{"compound": "Al4B12Co25LiNi15Sr", "space_group": "R3m, No. 160", "method": "r2SCAN", "average volume per atom [Å3/atom]": 9.9}